According to harmonic transition-state theory on rev-vdW-DF2, the reaction Ir(CH2CHCH2)3* → Ir(CH2CHCH2)2(CH2CHCH)* + H* on Ir(111) precovered with 3.7 NH per nm² (1.61 nm² cell) (remark: this method missed its lab check on clean surfaces' barriers; the layer rearranges into a lower form than its reference; counts from the reactant's rearranged layer; the top may be too high, as its layer is in a higher form than the reactant's; the search may have missed a lower arrangement of the layer; the barrier may be far too high, as the top wasn't joined to the reactant; the barrier may be too low, as DFT didn't follow the whole path; no saddle, as the path falls straight to the products; may be too fast, as any rise to the separated fragments isn't counted) has a log10 k_fwd (s⁻¹) at 200 °C of 6.8, a log10 k_fwd (s⁻¹) at 300 °C of 7.8 and a log10 k_fwd (s⁻¹) at 400 °C of 8.6.
According to harmonic transition-state theory on optB88-vdW//rev-vdW-DF2, the reaction CH3CH2OH* → CH2CH2OH* + H* on Rh(111) precovered with 1.9 (Cp) per nm² (1.57 nm² cell) (remark: the same calculation in rev-vdW-DF2 missed its lab check on clean surfaces' barriers) has a log10 k_fwd (s⁻¹) at 200 °C of 4.9, a log10 k_fwd (s⁻¹) at 300 °C of 6.1, a log10 k_fwd (s⁻¹) at 400 °C of 7.1 and a log10 of the reverse rate constant in s⁻¹ at 300 °C, per site at unit coverages of 6.9.
According to harmonic transition-state theory on rev-vdW-DF2, the formation of 2 H* from surface-bound H2 on the (321) facet of Mo with CH2CHCH2 already adsorbed at an areal density of 2.7 nm⁻² (1.11 nm² of surface per periodic cell) (remark: this method missed its lab check on clean surfaces' barriers) has a log10 k_fwd (s⁻¹) at 200 °C of 13.0, a log10 k_fwd (s⁻¹) at 300 °C of 13.0, a log10 k_fwd (s⁻¹) at 400 °C of 12.9, a log10 of the reverse rate constant in s⁻¹ at 300 °C, per site at unit coverages of 2.6 and a base-10 logarithm of the reaction probability per incident gas molecule at 300 °C, if not blocked by the layer of -0.2.
According to harmonic transition-state theory on r2SCAN+rVV10//rev-vdW-DF2, the reaction Ru(dmbd)(CO)3* → Ru(CO)3* + dmbd* on Ru(10-15) precovered with 5.9 O per nm² (1.69 nm² cell, dmbd: 2,3-dimethylbutadiene) (remark: the same calculation in rev-vdW-DF2 missed its lab check on clean surfaces' barriers; the layer rearranges into a higher form than its reference, and a lower one may exist; the search may have missed a lower arrangement of the layer; a lower path, on which other bonds change too, may exist; DFT didn't follow the whole path; may be too fast, as any rise to the separated fragments isn't counted) has a log10 k_fwd (s⁻¹) at 200 °C of 0.8, a log10 k_fwd (s⁻¹) at 300 °C of 3.3, a log10 k_fwd (s⁻¹) at 400 °C of 5.0 and a base-10 logarithm of the reaction probability per incident gas molecule at 300 °C, if not blocked by the layer of 0.0.